DFT results

compound	space group	case	expt.	functional	remark	result
Zr3Cu5ZnIn	R3m	-	-	r²SCAN	-	mass density 8.04 g/cm³; energy above the convex hull of competing phases 65 meV/atom; cohesive energy of the solid 4.25 eV/atom; electronic DOS g(E_F) 0.61 per eV per atom
cubic Cu2Na	No. 227	-	-	r2SCAN, for the best-conducting or the mean polarisation	above a zero of ε1 at 0.97 eV that is too damped to count	energy of the first plasmon for the polarisation of highest conductivity or averaged over polarisations 8.41 eV
triclinic O6Ti2Zr	No. 1	-	-	HSE06	-	computed minimum direct band gap 4.38 eV; computed E_g^SOC 4.37 eV
Zr3Al2SiN	Fd-3m	-	-	r²SCAN	-	ΔE_f -0.89 eV/atom
LiGaTiGeO6	P1	-	-	r²SCAN	-	magnetic moment 0.00 μB per atom
orthorhombic CdSiP2 (cadmium silicon phosphide)	No. 33	-	CdSiP2 (chalcopyrite, I-42d): bulk modulus 97 GPa	r²SCAN	-	K_0 82 GPa
rhombohedral FHf2InN4Na2	No. 166	temperature: 300	-	Boltzmann equation in PET-MAD, on a structure that the potential relaxed and DFT didn't	-	relative weight of the Wigner coherence term in κ_lat at room temperature (BTE with an ML interatomic potential) 2.50 %; four-phonon scattering fraction for heat-carrying phonons at room temperature (BTE, MLIP) 8.1 %; Λ at κ_cum/κ_L = 0.5 (MLP-based phonon BTE, 300 K) 19.2 nm; BTE-calculated a-axis lattice thermal conductivity κ_L at room temperature using a machine learning potential (MLP) 14.72 W/m-K; lattice thermal conductivity along the b axis at room temperature from the Boltzmann transport equation with a machine-learning potential 14.72 W/m-K; MLIP-based BTE lattice thermal conductivity along c at room temperature 1.96 W/m-K
monoclinic O9Pb2Re2	No. 15	-	-	r²SCAN	-	mass density 6.16 g/cm³; energy above the convex hull of competing phases 45 meV/atom; cohesive energy of the solid 5.18 eV/atom
Ge3Se2S	P-3m1	-	-	r2SCAN+rVV10	-	mass density 4.94 g/cm³; energy above the convex hull of competing phases 19 meV/atom; cohesive energy of the solid 3.69 eV/atom; electronic DOS g(E_F) 0.07 per eV per atom
tetragonal Ba2KO12SrTa2Ti2	No. 115	-	-	r²SCAN	-	shear modulus of elasticity 115 GPa; Young modulus 285 GPa
monoclinic CdO6Sr2Te	No. 14	-	-	r²SCAN	-	dE_g/dT near 300 K (fixed lattice, r2SCAN phonons) -0.783 meV/K
monoclinic Cu2HfMgO4	No. 10	-	-	r²SCAN	-	shear modulus of elasticity 49 GPa; Young modulus 132 GPa
CsI2Cl5	P-1	(010) surface	-	r2SCAN+rVV10	-	surface energy per unit area 0.12 J m⁻²
tetragonal InO (indium monoxide)	No. 139	start: r²SCAN	-	GW (G0W0 from r2SCAN)	-	computed E_g 1.91 eV
Mg2ZnAs2	I41/acd	(112) surface	-	r²SCAN	-	surface energy per unit area 0.44 J m⁻²
LiSH	P4/nmm	-	-	HSE06	-	p-type Fermi surface complexity factor calculated with the HSE06 hybrid functional 1.0; smallest principal hole effective mass (HSE06) 1.60 m_e; HSE06 hole effective mass along the heaviest direction 2.05 m_e; smallest HSE06-calculated vertical energy distance from the hole band to the next band near the VB edge 0.06 eV; assured N_v*K* for holes (HSE06) 1.0; assured HSE06 hole DOS effective mass 1.74 m_e